{"compound": "PtLiSi", "space_group": "F-43m", "system": "+1% biaxial strain in the (001) plane", "method": "MACE-MPA-0 (machine-learned potential)", "strain energy per atom [meV atom⁻¹]": 0.773, "average in-plane stress (σ_xx + σ_yy)/2 (tensile > 0) [GPa]": 0.810}